Crystal & System & Functional & Remark & Result \\
\hline
AlₓGa₁₋ₓN (x = 0.4375)/InₓAl₁₋ₓN (x = 0.125) heterojunction on GaN(0001) & - & HSE06+SOC & this method failed a lab check: barrier for holes & valence-band offset (Al₀.₄₃₇₅Ga₀.₅₆₂₅N minus In₀.₁₂₅Al₀.₈₇₅N) 0.200 eV \\
Ca on BeTe(001) & - & r²SCAN & - & interfacial energy per unit area (γ_int) -2.33 J/m2 \\
Se substituting for N at the Pd(001)/GaN(0001) interface & impurity sheet density 1.42×10¹⁴ cm⁻² & HSE06 & a lone dopant may differ; an idealized interface; the same calculation in r2SCAN failed its lab check on Si and Ge & energy at the N site in bulk GaN relative to the main interface site 2.59 eV; ΔE vs. main interface site (N site, GaN atomic layer 4) 1.42 eV; energy for N-site substitution in the second GaN atomic layer with respect to the main interfacial site 0.00 eV \\
Al(110) [Fm3̄m]/Ag₂O(110) [Pn3̄m] & - & r2SCAN+rVV10 with HSE06 band edges & this method failed a lab check: a barrier's change between two metals on one substrate & barrier height ΦBn -0.06 eV; barrier height ΦBp 1.10 eV \\
Fd-3m C(111) on P42/mnm FeF2(110) & - & r2SCAN+rVV10 & - & closest atomic contact across the interface 1.45 Å \\
a-La₀.₈Al₀.₂O₁.₅ on top of Ge & - & r2SCAN with hybrid band edges & a learned potential made the glass; this method failed its lab check & conduction band offset (La₀.₈Al₀.₂O₁.₅ minus Ge) 2.79 eV; valence band offset (barrier for holes from Ge into La₀.₈Al₀.₂O₁.₅) 2.079 eV \\
Fm-3m VN(100) on Fm-3m Na2Se(111) & - & r2SCAN+rVV10 with HSE06 band edges & this method failed a lab check: a barrier's change between two metals on one substrate & barrier height ΦBn 1.36 eV; barrier height ΦBp 1.59 eV \\
ReSi/Si(100) & - & r²SCAN & - & interfacial energy per unit area (γ_int) 1.55 J/m2 \\
TiO₂(110) (rutile structure) with a Ga(010) overlayer & - & r2SCAN+rVV10 & - & film–substrate separation 1.48 Å \\
LaScO₃/LaAlₓIn₁₋ₓO₃ (x = 0.5) heterojunction on LaAl₀.₅In₀.₅O₃(001) & - & a dielectric-dependent hybrid+SOC & this method failed a lab check: barrier for electrons & conduction-band offset (LaAl₀.₅In₀.₅O₃ minus LaScO₃) -0.028 eV \\
CuTe on 6H-SiC(0001) & - & r²SCAN & - & interfacial energy per unit area (γ_int) 1.81 J/m2 \\
Pm-3m TaIr3(100) on P-43m Cu3TaS4(100) & - & r2SCAN+rVV10 & - & closest atomic contact across the interface 2.37 Å \\